Crystal; Symmetry; Functional; Remark; Result
cubic CsXeF7; P2_13, cubic; r²SCAN; signs depend on the cell's orientation; electro-optic coefficient r41 -1.30 pm/V
monoclinic Ga2Te3; Cc, monoclinic; r²SCAN and r²SCAN+rVV10; signs depend on the cell's orientation; "electro-optic coefficient r33 -14.1 pm/V; electro-optic coefficient r21 -5.73 pm/V; electro-optic coefficient r62 -5.39 pm/V; electro-optic coefficient r23 4.57 pm/V; electro-optic coefficient r42 3.80 pm/V; electro-optic coefficient r11 3.78 pm/V"
triclinic La3Y5O12; P1, triclinic; r²SCAN; signs depend on the cell's orientation; "electro-optic coefficient r21 -0.02 pm/V; electro-optic coefficient r51 -0.01 pm/V; electro-optic coefficient r52 0.01 pm/V; electro-optic coefficient r63 0.01 pm/V; electro-optic coefficient r12 -0.01 pm/V; electro-optic coefficient r61 0.00 pm/V"
orthorhombic BeGeAsP; I2_12_12_1, orthorhombic; r²SCAN; signs depend on the cell's orientation; "electro-optic coefficient r63 1.27 pm/V; electro-optic coefficient r41 1.19 pm/V; electro-optic coefficient r52 1.11 pm/V"